- tetragonal Ca5Bi2O2 (P4/mmm, no. 123), +2.4% biaxial strain in the (001) plane: G0W0+BSE median optical transition energy 4.443 eV
- stannite Cu2ZnSiS4 (I-42m, no. 121), +1.6% biaxial strain in the (110) plane: r2SCAN median optical transition energy 6.035 eV, ΔE vs. the undeformed cell 4.275 meV/atom, avg. in-plane stress (+ = tension) 2.493 GPa
- monoclinic AlBiO3 (C2/m, no. 12), +1% biaxial strain in the (001) plane: r2SCAN median optical transition energy 6.957 eV, ΔE vs. the undeformed cell 1.095 meV/atom, avg. in-plane stress (+ = tension) 1.690 GPa
- rhombohedral CdSc2SnO6 (R3, no. 146), +1% uniaxial strain along [0001], other dimensions held: PBEsol median optical transition energy 7.372 eV, ΔE vs. the undeformed cell 0.662 meV/atom, axial stress under uniaxial loading (tensile positive) 2.186 GPa
- tetragonal BaAlInPo4 (P422, no. 89): HSE06 median optical transition energy 4.146 eV
- monoclinic Ba2SnO2S2 (P21/m, no. 11): PBEsol median optical transition energy 6.256 eV
- tetragonal MgSn2Zn3O6 (P4mm, no. 99): SG4 median optical transition energy 4.915 eV
- alpha-BaCu2Se2, +3% biaxial strain in the (001) plane: r2SCAN median optical transition energy 4.218 eV, ΔE vs. the undeformed cell 12.08 meV/atom, avg. in-plane stress (+ = tension) 2.819 GPa